Calculated properties

formula  symmetry  case  theory  remark  result
non-crystalline SiOCN with 11 atom % H (represented by Si40O40N18C10H14)  -  reaction Si-O + HCl → Si-Cl + H-O of one molecule with one Si-O bond, at one 1.6 Å bond picked as typical, with the attacked Si bonded to 4 O, and the leaving O to 2 Si at an angle of 142° to the bond  PBE0-D3(BJ) on r2SCAN+rVV10 geometries  the glass is a bond-switching model  calculated gap of the cell at Γ (before the molecule comes) 6.67 eV; calculated gap of the cell at Γ (with the molecule beside it, before it reacts) 6.68 eV
zincblende boron monophosphide  F-43m  Sr-on-B substitution (Sr_B)  DFT (r2SCAN)  -  distance from the Sr atom to its nearest neighbour, P (charge +1) 2.44 Å; displacement of the Sr atom from the lattice site (charge +1) 0.83 Å; distance from the Sr atom to its nearest neighbour, P (charge 0) 2.46 Å; displacement of the Sr atom from the lattice site (charge 0) 0.83 Å; distance from the Sr atom to its nearest neighbour, P (charge -1) 2.52 Å; displacement of the Sr atom from the lattice site (charge -1) 0.83 Å
loss of H⁺ from [Co(H3SiO4)(H2O)5]²⁺ to form [Co(H3SiO4)(OH)(H2O)4]⁺ in aqueous solution  -  ligand, in any protonation state: silicate  r2SCAN-D4/SMD//B3LYP-D4 with 12 explicit outer waters  the same calculation in ωB97M-V/SMD missed its lab check; the method's mean absolute error on like measurements is 2.6 log units  pKa at 25 °C 3.0
amorphous indium zinc oxide with an atomic In:Zn ratio of 2:1  -  In atom (bonded to 5 O; 3.28 Å from the defect) at interstitial H (charge +1; as a hydroxyl; nearest metals Zn at 2.3 Å, Zn at 2.4 Å, In at 2.7 Å, Zn at 2.9 Å and In at 2.9 Å)  LAK on r2SCAN geometries  such values missed their lab check, which had only other elements; a learned potential made the glass  quadrupole coupling C_Q of ¹¹⁵In 154 MHz
bare (0001)-oriented Ru  -  band of the rock of CH3 bonded to three Ru (the higher in wavenumber of 2 such; one mode per cell) at the reacting site after the step InMe3 → InMe2* + Me*, 1.0 nm² cell  r2SCAN+rVV10  the product may have lower forms  share of the named motion in the band 69 %
rocksalt magnesium monoxide  -  C-on-O substitution (C_O), net spin 1 μB at charge +3 and 2 μB at charge +2, in a metastable form at charge +2  HISS  it has rearranged away from the named sites; one charge is never the lowest (negative U); such values missed their lab check  emission width at 0 K (electron capture at charge +3) 0.64 eV; emission width at 0 K (hole capture at charge +2) 0.66 eV
adsorbed Cl atom on suspended monolayer MoS2 (2H phase) under 2% biaxial compression  -  -  r2SCAN+rVV10  not checked against measurements  formation energy when neutral (from Cl2 gas) 0.46 eV
pristine (001) facet of m-HfO2  -  Al atom (in AlCl2; bonded to 2 Cl, and to 2 O of the surface) of reacted AlCl3 (split into AlCl2 (on Hf and O) and Cl (on Hf)), coverage 0.95 per nm²  r2SCAN on r2SCAN+rVV10 geometries  the surface is metastable, as it has a lower form; other products may be lower  Bader charge of Al (ground state) 2.44 e; Bader charge of Al (with the core hole, counting its charge) 2.78 e; adsorbate's gain of Bader electrons with the core hole (which overstates the charge transfer) 0.31
amorphous gallium zinc oxide with an atomic Ga:Zn ratio of 5:1  -  O atom (bonded to 4 Ga; to 3 Ga without the defect; 2.56 Å from the defect) at interstitial H (charge -1; as H on metal; nearest metals Zn at 1.7 Å, Ga at 1.7 Å, Zn at 2.8 Å, Ga at 3.1 Å and Ga at 3.1 Å)  DFT (r2SCAN)  such values missed their lab check; a learned potential made the glass; usually not the lowest form at this charge; the sign means little, as η is near 1  quadrupole coupling C_Q of ¹⁷O -1.68 MHz; field-gradient asymmetry η 0.92
bare (0001) face of beta-Si3N4  -  F atom (bonded to Si of the surface; one of 2 alike) of reacted F2 (split into 2 × F (on Si)), coverage 0.67 per nm²  HSE06 ΔSCF on r2SCAN+rVV10 geometries  not checked against measurements; the surface is metastable, as it has a lower form; other products may be lower  core-level F 1s binding-energy shift (relative to F bonded to F in gaseous F2) -5.48 eV
O(2×1)/W(110) with threefold-hollow adsorption at θ_O = 0.5  -  surface W atom (bonded to 2 O and 10 W, and to N of the adsorbate; 1.1 Å below the adsorbate-free surface's top heavy atom) beside the adsorbed product of the step SiMe3(NMe2) → SiMe3* + NMe2*, coverage 0.88 per nm²  RPBE ΔSCF on r2SCAN+rVV10 geometries  its lab check passed, but had no case like this; the product may have lower forms  core-level W 4f7/2 binding energy (from the Fermi level, calibrated to one measured line) 31.78 eV; core-level W 4f7/2 binding-energy shift (relative to the substrate's own line) 0.39 eV
4H-carborundum  -  O–Si complex (O_C–Si_C), 4H polytype, charge +1, spin 1/2, on the hexagonal site of C and the quasi-cubic site of C, about Cs symmetry, nucleus: Si with 4 C at 1.88 to 1.89 Å, 2.94 Å from the atom with the most spin  r2SCAN on HSE06 geometries  this charge is never the stable one; the isotropic part lacks core polarization  isotropic ²⁹Si hyperfine coupling a -28.9 MHz; axial ²⁹Si hyperfine coupling b (A∥ = a + 2b) -2.45 MHz
HfO2:In (Pca2₁, 6.25% cation-site substitution, 1.56% of O sites vacant for charge balance)  -  clamped to the polar phase's (111) plane at 0% biaxial strain, in its own lowest orientation, one quasi-random Hf30In2O63 cell  HSE06 on r2SCAN+rVV10 geometries  not checked against measurements  calculated band gap (counting any defect levels) 5.07 eV
pristine p(2×2)-reconstructed Ge(100) with buckled dimers  -  Cl atom (bonded to Ta; Cl-Ta 2.26 Å) of intact adsorbed TaCl5, coverage 0.78 per nm²  r2SCAN ΔSCF on r2SCAN+rVV10 geometries  not checked against measurements; less sure, as electrons probably drifted into a level that the hole pulls down  core-level Cl 2p3/2 binding-energy shift (relative to Cl bonded to Ta in gaseous TaCl5, a mean over 5 such atoms) -1.65 eV; final-state (screening) part of the Cl 2p3/2 shift (relative to Cl bonded to Ta in gaseous TaCl5, a mean over 5 such atoms) -1.72 eV
interstitial Ir in amorphous Al2SiO5  -  charge 0, mean over cells  r2SCAN+rVV10 on r2SCAN geometries  not checked against measurements; a learned potential made the glass  barrier to migrate 10 Å from its lowest site 2.27 eV
monoclinic ordered Sc0.125Al0.875N  Cm  Pt-on-Sc substitution (Pt_Sc), an ordered alloy  DD-RSH-CAM  spin-orbit coupling matters here, and is left out; less sure for a partly filled d or f shell; the carriers may be the host's own; a charge may not be stable  transition level above valence band (+3/+2) 0.67 eV; transition level below conduction band (+3/+2) 5.34 eV
otherwise clean Ge(001)-2×1  -  reaction F* + H* → HF(g) (recombinative desorption) at neighbouring atoms of two dimers in one row (Ge-F and Sn-H), 2.56 nm² cell  r2SCAN+rVV10  this method missed its lab check on barriers  activation barrier 1.36 eV; reverse barrier (from the adsorbed products) 0.59 eV
amorphous phase of In-Ga-Zn-O with 5:1:6 cation stoichiometry  -  O atom (bonded to 4 Zn at 1.91 to 1.98 Å), defect-free, quenched sample 5  LAK on r2SCAN geometries  such values missed their lab check; a learned potential made the glass  quadrupole coupling C_Q of ¹⁷O 0.51 MHz
unpassivated (010) face of β-Ga2O3  -  ordered monolayer of the thiol C18H38S (R-SH → RS* + H*, R = octadecyl, H* on a surface anion), 1.46 molecules per nm², 1 per cell  rev-vdW-DF2  includes a rearrangement of the surface  number of gauche bonds in the tails 0 per cell; mean number of bonds to the surface 1 per molecule; bond length from the molecule's S to the surface's Ga 2.23 Å
tetragonal titanium trialuminide  I4/mmm  Sb-on-Ti substitution (Sb_Ti)  DFT (r2SCAN)  -  Bader charge of Sb -1.18 e; magnetic moment of Sb 0 μB; relaxation volume 13.1 Å³; shortest Sb-Al distance 2.81 Å
hydroxylated α-cristobalite SiO2(101) (single silanols, 4.9 OH/nm²)  -  surface O atom (bonded to H and Si, and to Ga of the adsorbate; donating an H bond to O; 0.1 Å below the adsorbate-free surface's top heavy atom) beside the adsorbed product of the step O-GaEt2* + NH3 → O-GaEt(NH2)* + C2H6 (earlier: GaEt3 binds at O-H and loses Et as C2H6), coverage 0.61 per nm²  r2SCAN+rVV10  the product may have lower forms  bond length O-H 0.98 Å; bond length O-Si 1.67 Å; bond length O-Ga (to the adsorbate) 2.14 Å; hydrogen-bond length from H to its acceptor (donated to O) 2.03 Å
amorphous indium zinc oxide with an atomic In:Zn ratio of 1:3  -  Zn atom (with a share of the trapped electrons; neighbours O at 1.90 and 2.05 Å; nearest metal Zn at 2.45 Å; 1.75 Å from the defect) at an O vacancy (charge 0; the missing O was bonded to 1 In and 3 Zn; nearest metals Zn at 1.8 Å, Zn at 1.9 Å, In at 2.2 Å, Zn at 2.8 Å and Zn at 3.4 Å)  DFT (r2SCAN)  not checked against measurements; a learned potential made the glass; with the core hole its sign may differ  initial-state Zn 1s binding-energy shift (relative to its element's mean in the defect-free film) 1.23 eV; initial-state Zn 1s binding-energy shift (relative to the same atom without the defect) 0.84 eV
gaseous GaCl2(hfac)⁺  -  doublet, cation of: dichloro(hexafluoroacetylacetonato)gallium  ωB97X-D3(BJ)  -  zero-point energy 1.892 eV
vapor-phase conversion of MoI4 into Mo(NH2)2I4 via N2H4 oxidative addition  -  -  r2SCAN-D4//ωB97X-D3(BJ)  the same calculation in ωB97M-V missed its lab check on activation energies; a lower saddle may exist  transition-state enthalpy at 298 K (relative to the separated reactants, triplet path, step 1 of 2) -53.0 kJ/mol